MgIn4 (space group P4/mmm); r2SCAN meta-GGA; energy above hull 20 meV/atom
MoMnCo₂ (space group No. 123); r²SCAN + spin-orbit coupling; magnetic anisotropy constant -0.23 MJ/m³; magnetic anisotropy energy -0.025 meV per magnetic atom